We ran GLLB-SC on In2Ge2O7 (Fd-3m) (+3.6% biaxial strain in the (001) plane, other dimensions held) (remark: doubtful) and found that its directionally averaged hole effective mass (harmonic mean) is 1.204 m_e. We ran PBE+D3(BJ) on BiLiNF (R3m, No. 160) and found that its conduction-band effective mass is 0.66 m_e. We ran LDA on Sn2ZrBa3O9 (P4/mmm, No. 123) and found that its theoretical minimum direct band gap is 1.878 eV. When ZrHfSr2O6 (P4/mmm, No. 123) (using the Ca2HfZrO6 cell parameters) is calculated with PBE, the mean nearest-neighbour distance is 2.231 Å and the average nearest-neighbor distance at the 12-coordinate Sr site is 2.917 Å. We ran vdW-DF on Pt2GeSi (Pmn21, No. 31) ((010) biaxial strain, ε = +0.5%) and found that its theoretical electronic band gap is 0.00 eV. When CuS2 (Pa-3, No. 205) (relaxed from the Pbca structure) is calculated with LDA, the DOS near EF (about ±0.4 eV) is 0.473 states/eV per atom. When Rb2V5O13 (I4mm) is calculated with r2SCAN, the net spin moment is 0.05 Bohr magnetons per atom. We ran PBE on InAl7N8 (P3m1) and found that its conduction-band effective mass is 0.46 m_e.